| formula | symmetry | system | theory | remark | result |
|---|---|---|---|---|---|
| GaAs | F-43m | Cd on Ga's site at the intrinsic stacking fault on (111), charge -1 | r2SCAN (VASP) | - | QTAIM charge of Cd in the site adjacent to the fault plane 0.5 e; d_min(Cd–As) at the site closest to the fault plane 2.587 Å; off-center displacement of Cd at the site closest to the fault plane 0.02 Å; Bader charge of Cd far from the fault 0.5 e; d_min(Cd–As) far from the fault 2.578 Å; Cd off-site displacement (far from the fault plane) 0.00 Å |
| monoclinic ZrO2 | - | carbon dopant on an oxygen site, charge +2, spin 1, on the O site with 3 Zr at a mean 2.09 Å, about C1 symmetry, nucleus: Zr with 6 O at 2.03 to 2.32 Å and 1 C at 2.44 Å, 2.44 Å from the atom with the most spin | hybrid DFT (HSE06) | this charge is never the stable one; the ground state is unsure; the isotropic part is numerically unsure by about 3 MHz; the isotropic part lacks core polarization | ⁹¹Zr Fermi contact term A_iso -26.5 MHz |